Computed values

[PBEsol ΔSCF on r²SCAN+rVV10 geometries] a-InGaZnO4 (6.9 OH/nm²), Sn atom (in Br2HOSn; bonded to O and 2 Br, and to 3 O of the surface) of the adsorbed product of the step O-SnBr3* + H2O → O-SnBr2(OH)* + HBr (earlier: SnBr4 binds at O-H and loses Br as HBr), surface coverage 0.86 nm⁻² (remark: not checked against measurements; one small patch, and a learned potential made the glass; the surface is metastable, as it has a lower form; the product may have lower forms): Sn 3d5/2 binding energy shift relative to Sn bonded to 4 Br in gas-phase SnBr4 = -2.71 eV
[LC-ωPBE] threefold-coordinated Si atom bonded to two Ge and one O close to the interface between a HfO2/SiO2 bilayer and Si0.75Ge0.25(001) epitaxially strained to Si, 0.4 Å into the Si0.75Ge0.25 from interface 4, the lower (001) face of Si0.75Ge0.25 against SiO2, total charge 0, reaction: Si• + HF → Si-F + H (remark: one path at one site in one model; the molecule starts bonded to another atom; the released atom ends up bonded, not free; an end point may not be fully relaxed; the path dips below its start; not checked against measurements): energy of the final state relative to the initial state = -1.29 eV
[optB88-vdW//rev-vdW-DF2] dissociation of adsorbed HCHO into adsorbed HCO and H on Ir(111) at an EtCp precoverage of 1.9 nm⁻², simulation cell of 1.61 nm² in the surface plane (remark: the same calculation in rev-vdW-DF2 missed its lab check on clean surfaces' barriers; any barrier to entering the layer is left out; the saddle is mainly another motion than the bond's breaking): transition-state energy referenced to the vapor-phase reactant = -0.83 eV
[r²SCAN-D4/SMD//B3LYP-D4] the aqueous cleavage of the Si-O bond of SiF3-OHf(OH)3 (a cluster model of a silicate of Hf) by F⁻, 3 further explicit waters, etchant at 1 mol/L, associative path (remark: this method missed its lab check; the change with temperature is unreliable; the metal has fewer neighbors than in many solids, so may react far more easily than its film; the metal may hold too few waters; forms with a further bridge, which can be much lower, were left out): log10 of the pseudo-first-order Eyring rate constant per bond in s⁻¹ at 80 °C and 1 mol/L etchant = 7.1
[PBEsol] (0001) face of beta-Si3N4 carrying 6.0 NH2 sites and 6.0 NH sites per nm², band of the antisymmetric N-H stretch of weakly hydrogen-bonded NH2 bonded to Si (the higher in wavenumber of 2 such; one mode per cell) at the reacting site after the step N-H* + HfI4 → N-HfI3* + HI, lateral cell size 1.5 nm² (remark: not checked against measurements; the product may have lower forms): IR band intensity per simulation cell (electric field along the surface normal) = 11 km/mol
[HISS] an O vacancy with added N near the interface of amorphous HfO2 on amorphous In2O3, 5.4 Å into the amorphous HfO2 from interface 1 (remark: one site in one model; a nearby site is lower; a lower state of another sort isn't counted; a lower structure may be missing; the passivant doesn't stay bonded at the defect; includes a wider rearrangement of the stack; an unsure charge correction; not checked against measurements): ΔE of the passivation reaction with N2 molecules as reference, EF = midgap of a-In2O3 (ΔE < 0 exothermic) = -0.20 eV, ΔE_pass for NH3 → passivated defect + 3/2 H2, EF at midgap of a-In2O3 (negative = exothermic) = 1.02 eV
[r²SCAN+rVV10] α-cristobalite SiO2(101) with a single-silanol density of 4.9 nm⁻², band of the bend of CH bonded to two C and Ru (mixed with the C-C stretch of CH bonded to two C and Ru; the highest in wavenumber of 5 such; 2 modes per cell) at the reacting site before the step O-Ru(C5H5)* + H2O → O-Ru(OH)* + CpH (earlier: RuCp2 binds at O-H and loses Cp as CpH), lateral cell size 1.6 nm² (remark: not checked against measurements): IR band intensity per simulation cell (electric field along the surface normal) = 0.6 km/mol
[TASK on r²SCAN+rVV10 geometries] polar Pca2_1 ZrO2(001) slab between the (110) faces of two tungsten electrodes shorted together, 8 cation planes thick, bcc W strained to fit the film, abrupt single-domain model, polarization counted from cubic fluorite, with 1/2 O added and 1/2 H added for each outermost cation at its top interface (remark: not checked against measurements): shift in the average of the top and bottom electron barriers on switching the polarization from down to up = -0.28 eV
[B3LYP-D4/C-PCM] H3O⁺-mediated Si–C bond hydrolysis in Si(OH)3–CH3 (low-k SiCOH cluster model) in aqueous solution, with 6 extra water molecules treated explicitly, 1 mol L⁻¹ etchant, via a dissociative pathway (remark: this method missed its lab check; probably too high, as the hydronium must stay beside the bond): free-energy increase ΔG at 25 °C between the two states identified by ωB97M-V as setting the barrier = 168.1 kJ/mol
[r²SCAN] 2H-WSe2 (space group P63/mmc, #194), N_{Se} center, 2H polytype, at the measured lattice, charge -1, C3v symmetry, atom: the defect's N, with 3 W as neighbours: on-site IFC along the stiffest principal axis (rest of the lattice fixed) = 16.7 eV/Å², second-largest eigenvalue of the single-atom Hessian (all other atoms frozen) = 16.5 eV/Å², on-site force constant along the softest direction (all other atoms fixed) = 16.1 eV/Å²
[TASK] interstitial O near the interface of SiO2 on the polar faces of 4H-SiC, 4.9 Å into 4H-SiC from interface 2, C face (000-1) of 4H-SiC against SiO2, bonded to 1 C + 2 Si at charge +2 and to 3 Si at charge -2 (remark: one site in one model; the same calculation in HSE06 missed its lab check): trap energy ET − EV for the 0/-2 transition, with EV of 4H-SiC = 2.48 eV
[RPBE] regular Si-O bond near the interface of monoclinic HfO2(001) on amorphous SiO2, 0.6 Å into the amorphous SiO2 from interface 1, total charge 0, reaction: Si-O + NH3 → Si-NH2 + H-O (remark: one path at one site in one model; the bonds that change differ from those named; not checked against measurements): initial-state energy, EIS, with the lone neutral site and NH3 in the gas phase as the energy zero = 0.34 eV, relative energy of the final state (zero: separated neutral site and NH3 gas molecule) = 0.63 eV